r2SCAN+rVV10 predicts that CdIn2SnSe4 (I-42m) has a theoretical band gap of 0.06 eV. r2SCAN+rVV10 predicts that triclinic Fe4O6·3H2O (P1) has a formation energy of -1.34 eV/atom. DFT-PBEsol gives hexagonal Zr-Fe-In compound Zr6FeIn2 (P-62m) a formation energy of -0.27 eV/atom. DFT-r2SCAN gives hexagonal Fe-Zn compound FeZn3 (P6_3/mmc) a largest atomic moment of 2.72 μB, a magnetisation of 0.00 T, a size of the spin polarisation at Fermi level of 0.0 % and a lead of parallel spins over the best other order of -23 meV per magnetic atom. DFT-PBE gives LuOBr (P4/nmm) a formation energy of -2.82 eV/atom. DFT-r2SCAN predicts that trigonal rhodium mercury boride (Rh6Hg2B) (P-3m1) has a density of 13.15 g/cm³, an energy above competing phases of 111 meV/atom, a cohesive energy of 4.43 eV/atom and a states at Fermi level of 0.86 per eV per atom. DFT-PBE gives monoclinic lithium manganese chromium fluoride (LiMnCrF6) (P2/c) a theoretical least direct gap of 1.65 eV. DFT-r2SCAN gives hexagonal magnesium cobalt nickel boride (MgCoNi2B2) (P6_222) a net magnetic moment of 0.00 μB/atom. HSE06+D3 predicts that BeGeF4 (C2221) has a net magnetic moment of 0.00 μB/atom. DFT-r2SCAN predicts that monoclinic ScOF (P21/c) has a density of 3.87 g/cm³, an energy above competing phases of -42 meV/atom and a cohesive energy of 6.66 eV/atom. DFT-HSE06 predicts that Ge3N4 (P-43m) has a theoretical least direct gap of 3.16 eV. DFT-r2SCAN predicts that tetragonal lithium manganese oxide (Li2MnO2) (I4/mmm) has a largest atomic moment of 4.42 μB, a magnetisation of 0.00 T and a lead of parallel spins over the best other order of -76 meV per magnetic atom.